diffusion Monte Carlo on cohesion (with LDA's fixed nodes, against r2SCAN) gives spinel MgSc2Se4 (Fd-3m) a ΔE$_{coh}$ (DMC − DFT) of -0.06 eV/atom.
r²SCAN gives ReCoBe (Imma) a density ρ of 13.31 g/cm3, a cohesive energy (E$_{coh}$) of 5.56 eV/atom and an electronic density of states at the Fermi level N(E$_F$) of 0.70 per eV per atom.
r2SCAN+rVV10 with independent particles and HSE06's gap, at 589 nm predicts that Bi$_2$OCl$_2$F$_2$ (P$\bar{1}$) (gap: HSE06, wavelength: 589, thickness: 500) has a real part of the refractive index at 589 nm (provided the direct gap exceeds the photon energy) of 2.14 and a birefringence at 589 nm (if below the direct band gap) of 0.162.
PBE gives Sn$_5$Ni$_6$Nb$_4$ (I$\bar{4}$) a theoretical minimum direct band gap of 0.47 eV.
r²SCAN predicts that AlCuCs$_2$F$_6$ (P4/mmm) has a formation energy per atom of -3.02 eV/atom.
PBE predicts that MnMgLi$_2$F$_6$ (Pc) has a density ρ of 3.12 g/cm3, a signed distance to the hull of all other phases (positive above) of 20 meV atom⁻¹ and a cohesive energy (E$_{coh}$) of 4.47 eV/atom.
r²SCAN predicts that Al$_8$Cr$_4$Y (I4/mmm) has a density ρ of 4.04 g/cm3, a signed distance to the hull of all other phases (positive above) of -4 meV atom⁻¹, a cohesive energy (E$_{coh}$) of 3.91 eV/atom and an electronic density of states at the Fermi level N(E$_F$) of 0.28 per eV per atom.
r²SCAN predicts that AuLi$_2$As (P3$_1$21) has a density ρ of 6.52 g/cm3 and a cohesive energy (E$_{coh}$) of 3.00 eV/atom.